r2SCAN+rVV10 run on Ba₄As₂P (#122) finished: Ba-5d N(EF) per eV per Ba atom = 0.31, As-4s N(EF) per eV per As atom = 0.008, As-4p N(EF) per eV per As atom = 2.02, P-3p N(EF) per eV per P atom = 1.80
r2SCAN+rVV10 run on C₁₅H₁₉AuClN₃O (#2) finished: average Bader charge of N = -1.00 e, average Bader charge of H = 0.07 e, average Bader charge of Au = 0.24 e, average Bader charge of C = 0.21 e, average Bader charge of O = -1.18 e, average Bader charge of Cl = -0.57 e
r²SCAN run on K₃CeTa₂O₉ (#164) finished: average Bader volume of K = 17.1 Å^3, average Bader volume of Ce = 15.4 Å^3, average Bader volume of Ta = 9.1 Å^3, average Bader volume of O = 14.4 Å^3
r²SCAN run on V₄WS₈ (#194) finished: μ0M = 0.11 T, spin polarization P at the Fermi energy = -64 %